First-principles data

According to r²SCAN+rVV10, one NH3 molecule in phosphosilicate glass (P/Si molar ratio 0.125, simulated as Si₃₂P₄O₇₄) (at one cell's bottleneck, in a ring of 11 Si, 1 P and 12 O atoms, centred 1.79 Å from the nearest atom of the undisturbed glass, closest contact N to Si 1.94 Å, at the transition state) (remark: the glass is a bond-switching model) has a harmonic wavenumber of the guest with the glass held still (highest mode) of 3500 cm-1, a harmonic wavenumber of the guest with the glass held still (2nd highest mode) of 3470 cm-1, a harmonic wavenumber of the guest with the glass held still (3rd highest mode) of 3390 cm-1, a harmonic wavenumber of the guest with the glass held still (4th highest mode) of 1640 cm-1, a harmonic wavenumber of the guest with the glass held still (5th highest mode) of 1610 cm-1 and a harmonic wavenumber of the guest with the glass held still (6th highest mode) of 1350 cm-1. According to r²SCAN+rVV10, one CO molecule in hydrogenated amorphous silicon (a-Si:H) containing 10% hydrogen (H₁₂Si₁₀₈ supercell) (at one cell's bottleneck, in a ring of 11 Si atoms, centred 1.27 Å from the nearest atom of the undisturbed glass, closest contact C to H 2.22 Å, at the transition state) (remark: a learned potential made the glass; for the intact gas, which may also react with the glass; the gas is partly an ion, which semilocal DFT favours) has a harmonic wavenumber of the guest with the glass held still (highest mode) of 1860 cm-1, a harmonic wavenumber of the guest with the glass held still (2nd highest mode) of 330 cm-1, a harmonic wavenumber of the guest with the glass held still (3rd highest mode) of 290 cm-1, a harmonic wavenumber of the guest with the glass held still (4th highest mode) of 220 cm-1 and a harmonic wavenumber of the guest with the glass held still (5th highest mode) of 160 cm-1. According to r²SCAN+rVV10, one Ar atom in hydrogenated amorphous silicon carbonitride (SiCN:H) with 39% H (modelled as Si36N22C28H54) (at one cell's bottleneck, in a ring of 13 Si, 10 C and 3 N atoms, centred 1.73 Å from the nearest atom of the undisturbed glass, closest contact Ar to H 2.40 Å, at the transition state) (remark: the glass is a bond-switching model; the top is approximate, as no saddle converged) has a harmonic wavenumber of the guest with the glass held still (highest mode) of 190 cm-1 and a harmonic wavenumber of the guest with the glass held still (2nd highest mode) of 130 cm-1. At the r²SCAN+rVV10 level, one CO molecule in porous organosilicate glass (SiCOH) with a CH3:Si ratio of 2:3 (Si₂₇C₁₈O₄₅H₅₄ model) (at one cell's bottleneck, centred 2.93 Å from the nearest atom of the undisturbed glass, closest contact C to H 2.85 Å, at the transition state) (remark: the glass is a bond-switching model; what the saddle joins is unconfirmed; a lower path may be missing; the top is approximate, as no saddle converged) shows a harmonic wavenumber of the guest with the glass held still (highest mode) of 2190 cm-1, a harmonic wavenumber of the guest with the glass held still (2nd highest mode) of 90 cm-1, a harmonic wavenumber of the guest with the glass held still (3rd highest mode) of 70 cm-1 and a harmonic wavenumber of the guest with the glass held still (4th highest mode) of 30 cm-1. According to r²SCAN+rVV10, one CO molecule in SiN:H (amorphous, H content 20 at.%, model Si₄₄N₆₂H₂₆) (at one cell's bottleneck, centred 1.66 Å from the nearest atom of the undisturbed glass, closest contact C to H 2.24 Å, at the transition state) (remark: the glass is a bond-switching model; bonds of the glass change; for the intact gas, which may also react with the glass; the gas reacts beyond the saddle) has a harmonic wavenumber of the guest with the glass held still (highest mode) of 1980 cm-1, a harmonic wavenumber of the guest with the glass held still (2nd highest mode) of 460 cm-1, a harmonic wavenumber of the guest with the glass held still (3rd highest mode) of 360 cm-1, a harmonic wavenumber of the guest with the glass held still (4th highest mode) of 280 cm-1 and a harmonic wavenumber of the guest with the glass held still (5th highest mode) of 180 cm-1. According to r²SCAN+rVV10, one triplet O2 molecule in a-SiO₂ (normal density, bond-switching model) (at one cell's bottleneck, in a ring of 7 Si and 7 O atoms, centred 2.36 Å from the nearest atom of the undisturbed glass, closest contact O to O 2.48 Å, at the transition state) (remark: the glass is a bond-switching model; the search can miss sites where the gas takes an electron or reacts) has a harmonic wavenumber of the guest with the glass held still (highest mode) of 1610 cm-1, a harmonic wavenumber of the guest with the glass held still (2nd highest mode) of 280 cm-1, a harmonic wavenumber of the guest with the glass held still (3rd highest mode) of 270 cm-1, a harmonic wavenumber of the guest with the glass held still (4th highest mode) of 150 cm-1 and a harmonic wavenumber of the guest with the glass held still (5th highest mode) of 130 cm-1. At the r²SCAN+rVV10 level, one HF molecule in borophosphosilicate glass with three B and two P to 14 Si (modelled as Si28B6P4O75) (at one cell's bottleneck, in a ring of 6 Si, 1 B and 7 O atoms, centred 1.99 Å from the nearest atom of the undisturbed glass, closest contact H to O 1.60 Å, at the transition state) (remark: the glass is a bond-switching model; for the intact gas, which may also react with the glass) shows a harmonic wavenumber of the guest with the glass held still (highest mode) of 3420 cm-1, a harmonic wavenumber of the guest with the glass held still (2nd highest mode) of 850 cm-1, a harmonic wavenumber of the guest with the glass held still (3rd highest mode) of 590 cm-1, a harmonic wavenumber of the guest with the glass held still (4th highest mode) of 330 cm-1 and a harmonic wavenumber of the guest with the glass held still (5th highest mode) of 270 cm-1. At the r²SCAN+rVV10 level, one HCl molecule in carbon-bridged OSG (SiCOH) with bridging CH₂:O = 1:3 (model Si₃₂C₁₆O₄₈H₃₂) (at one cell's lowest site, centred 2.78 Å from the nearest atom of the undisturbed glass, closest contact H to O 1.92 Å, at rest) (remark: the glass is a bond-switching model) shows a harmonic wavenumber of the guest with the glass held still (highest mode) of 2640 cm-1, a harmonic wavenumber of the guest with the glass held still (2nd highest mode) of 550 cm-1, a harmonic wavenumber of the guest with the glass held still (3rd highest mode) of 370 cm-1, a harmonic wavenumber of the guest with the glass held still (4th highest mode) of 100 cm-1, a harmonic wavenumber of the guest with the glass held still (5th highest mode) of 70 cm-1 and a harmonic wavenumber of the guest with the glass held still (6th highest mode) of 40 cm-1. At the r²SCAN+rVV10 level, one Ne atom in amorphous SiBCN with 8% H (modelled as Si28B24N54C8H10) (at one cell's lowest site, centred 2.4 Å from the nearest atom of the undisturbed glass, closest contact Ne to H 2.42 Å, at rest) (remark: the glass is a bond-switching model) shows a harmonic wavenumber of the guest with the glass held still (highest mode) of 90 cm-1, a harmonic wavenumber of the guest with the glass held still (2nd highest mode) of 60 cm-1 and a harmonic wavenumber of the guest with the glass held still (3rd highest mode) of 40 cm-1. At the r²SCAN+rVV10 level, one He atom in OSG (SiCOH) with one methyl group per three Si atoms (modeled as Si₃₀C₁₀O₅₅H₃₀) (at one cell's lowest site, centred 3.09 Å from the nearest atom of the undisturbed glass, closest contact He to H 3.10 Å, at rest) (remark: the glass is a bond-switching model) shows a harmonic wavenumber of the guest with the glass held still (highest mode) of 80 cm-1. At the r²SCAN+rVV10 level, one Ar atom in TiO₂ with an amorphous structure (at one cell's lowest site, centred 2.11 Å from the nearest atom of the undisturbed glass, closest contact Ar to O 2.61 Å, at rest) (remark: a learned potential made the glass) shows a harmonic wavenumber of the guest with the glass held still (highest mode) of 210 cm-1, a harmonic wavenumber of the guest with the glass held still (2nd highest mode) of 200 cm-1 and a harmonic wavenumber of the guest with the glass held still (3rd highest mode) of 130 cm-1. At the r²SCAN+rVV10 level, one NH3 molecule in hydrogenated amorphous carbon (a-C:H) with 36% H (modelled as C96H54) (at one cell's lowest site, centred 2.31 Å from the nearest atom of the undisturbed glass, closest contact H to H 2.04 Å, at rest) (remark: the glass is a bond-switching model; for the intact gas, which may also react with the glass) shows a harmonic wavenumber of the guest with the glass held still (highest mode) of 3560 cm-1, a harmonic wavenumber of the guest with the glass held still (2nd highest mode) of 3520 cm-1, a harmonic wavenumber of the guest with the glass held still (3rd highest mode) of 3410 cm-1, a harmonic wavenumber of the guest with the glass held still (4th highest mode) of 1640 cm-1, a harmonic wavenumber of the guest with the glass held still (5th highest mode) of 1630 cm-1 and a harmonic wavenumber of the guest with the glass held still (6th highest mode) of 1080 cm-1.